- hexagonal Mg3Rh2NiIn3 (space group P-62m, #189), (10-10) surface plane, 13.1-Å-thick slab: r2SCAN meta-GGA electron work function 4.12 eV
- monoclinic ordered Ge0.25Si0.75 (space group Pm, #6), Bi incorporated on the Ge sublattice (next to 3 Ge and 1 Si), substitution level 1/8: WC calculated occupied-unoccupied gap 0.000 eV
- trigonal K3Ta2PbO9 (space group P-3m1, #164), Y incorporated on the K sublattice (site 1 of 2), substitution level 1/6: vdW-DF-cx (remark: doubtful: it includes the strain energy of another functional's geometry) ΔE_sub -6.75 eV
- monoclinic Mo2Re2S7Se (space group Pm, #6), neutral Mo vacancy (next to 5 S and 1 Se), relative to the pure elements, supercell of 24 atoms: BEEF-vdW (remark: doubtful: it includes the strain energy of another functional's geometry) energy of formation 3.90 eV
- triclinic Ru2RhCo2Al5 (space group P1, #1): r2SCAN+rVV10 density of states within about 0.4 eV of the Fermi energy 0.404 states/eV per atom
- SrCaZn2Sn2 (space group P3m1), Sc substituting for Sr, 1 in 4: HSE06 hybrid DFT (remark: doubtful: the cells may differ in a second way, such as a distortion that only some of them made, so their differences needn't come from the stated change) density of states within about 0.4 eV of the Fermi energy 0.222 states/eV per atom
- monoclinic SrFeN2 (space group P2_1/c, #14), (001) surface plane, 12.3-Å-thick slab: DFT-LDA electron work function 2.57 eV
- CdI2-type CaI2 (space group P-3m1), sheet, 2 layers: HSE06+D3 average nearest-neighbour interatomic distance 3.145 Å, height difference Δz between the highest and lowest atoms 10.62 Å, average layer spacing d_avg 7.103 Å
- InAl2NP2 (space group I-4m2): HSE06 hybrid DFT calculated width of the largest electronic gap close to EF 1.017 eV, calculated occupied-unoccupied gap 1.017 eV
- alpha-TiAu, As incorporated on the Ti sublattice, substitution level 1/16: r2SCAN+rVV10+SOC density of states within about 0.4 eV of the Fermi energy 0.534 states/eV per atom
- hexagonal Hf2Ta2AlC3 (space group P6_3/mmc, #194): r2SCAN+SOC formation enthalpy -0.89 eV/atom
- tetragonal RbNaMg2P2 (space group P4mm, #99), Sr incorporated on the Rb sublattice, substitution level 1/8: HSE06 hybrid DFT (remark: doubtful: the k-mesh, or the interpolation on it, may be too coarse) calculated width of the largest electronic gap close to EF 1.648 eV, M_tot per cell 1 μB, largest single-site spin moment (m_max) 0.017 μB
- Sn2NiF6, Pt incorporated on the Ni sublattice in a sheet, substitution level 1/4: r2SCAN+rVV10 M_tot per cell 8 μB, largest single-site spin moment (m_max) 1.752 μB
- orthorhombic Ti3Pt3Ge2Si (space group Imm2, #44): r2SCAN meta-GGA (remark: doubtful) conduction-band effective mass 0.56 mₑ
- Pd5Ge (space group C2/m), (110) surface, 8.9 Å film: HISS electron work function 4.98 eV
- C11b Cr2Al (space group I4/mmm, #139), Re incorporated on the Cr sublattice, substitution level 1/18: HSE06 hybrid DFT density of states within about 0.4 eV of the Fermi energy 0.469 states/eV per atom
- cubic HfCoNiIn (space group F-43m, #216), (110) surface plane, 4.4-Å-thick slab: DFT (PBEsol) density of states within about 0.2 eV of the Fermi energy 0.870 states/eV per atom, largest single-site spin moment (m_max) 0.000 μB
- tetragonal PdNi3 (space group P4/mmm, #123), (110) surface plane, 5.5-Å-thick slab: mBEEF (remark: doubtful: it includes the strain energy of another functional's geometry) E_surf 1.86 J/m²
- monoclinic SrSnS2 (space group P2_1/m, #11): HSE12s calculated bandgap 0.83 eV
- cubic Nb2F5 (space group Im-3m, #229): HSE06 hybrid DFT (remark: doubtful: the average over energy may be far from the value at the Fermi level itself, and can even change the other way) density of states within about 0.4 eV of the Fermi energy 0.134 states/eV per atom
- orthorhombic GaInSe3 (space group Cmc2_1, #36): HSE06+D3 volume per atom 25.9 A^3/atom
- GdTe3 (space group Cmcm), sheet, 1 layer: rVV10 average nearest-neighbour interatomic distance 3.179 Å, height difference Δz between the highest and lowest atoms 9.298 Å, lattice parameter a 4.402 Å
- monoclinic BaSrH2Br4 (space group Pm, #6): vdW-DF2 reciprocal of the direction-averaged inverse hole effective mass 2.838 mₑ
- B1 AmP, (110) surface plane, 8.0-Å-thick slab: HSE06 hybrid DFT calculated bandgap 0.00 eV
- Ag3HfF7 (space group Cm): SevenNet-l3i5 (machine-learned potential) formation enthalpy -2.33 eV/atom
- Na4UO5 (space group I4/m): MACE-MPA-0 (machine-learned potential) volume per atom 13.9 A^3/atom
- W2Mo, slab cut parallel to the (101) plane, approximately 12 Å thick, {310} in cubic notation, with tantalum replacing the outermost tungsten: r2SCAN meta-GGA density of states within about 0.2 eV of the Fermi energy 0.551 states/eV per atom
- BaAg2SiSe2Te2 (space group C2), Cl substituting for Se, 1 in 8: r2SCAN meta-GGA (remark: doubtful) ΔE_sub 0.60 eV
- orthorhombic Ga5As3Te3 (space group Pmm2, #25), Cd incorporated on the Ga sublattice (next to 3 As and 1 Te), substitution level 1/15: PET-OMAD-S (machine-learned potential) ΔE_sub 0.45 eV
- fergusonite YNbO4 (space group C2/c, #15), vanadium incorporated on the Nb sublattice, substitution level 1/4: HSE06 hybrid DFT (remark: doubtful) ΔE_sub 1.34 eV
- ZrTiNb2N4 (space group P3m1), (11-20) surface, 6.0 Å film: MS-B86bl density of states within about 0.2 eV of the Fermi energy 0.612 states/eV per atom
- monoclinic La8Sb2Te4SeS (space group C2/m, #12): HSE06 hybrid DFT (remark: doubtful: it includes the strain energy of another functional's geometry) energy of mixing ΔE_mix (reference states: La4SbTe2Se and La4SbTe2S, both in space group P2/m) 0.334 meV/atom